First-principles data

r2SCAN with HSE06 band edges run on Ag2GeO3 (space group P212121), Al on Ge's site (remark: further charges may be stable) finished: number of unpaired spins in charge state 0 = 1, number of unpaired spins in charge state -1 = 0.00